Compound  Symmetry  System  Theory  Remark  Result
Ga vacancy near the interface between Al₂O₃ and In₀.₅Ga₀.₅As(110)  -  site 1.0 Å inside In₀.₅Ga₀.₅As from interface 1, where the upper (110) face of In₀.₅Ga₀.₅As meets Al₂O₃, with 3 As and 1 O nearest neighbours  hybrid DFT (HSE06)  one site in one model; one charge is only metastable; the defect moves or rebonds away from this site; includes a wider rearrangement of the stack; not converged with the cell's size; this method missed its lab check; includes rebonding  1D configuration coordinate offset ΔQ, charge states +3/+1 16.2 amu^½ Å
4H-SiC  P63mc  B on Si's site next to Mg on Si's site, on the quasi-cubic site of Si and the quasi-cubic site of Si, net spin 2 μB at charge +1 and 3 μB at charge 0  hybrid DFT (HSE06)  the spin is unsure  mass-weighted lattice relaxation ΔQ between the +1 and 0 charge states 2.83 amu^½ Å; maximum atomic displacement between charge states +1 and 0 0.41 Å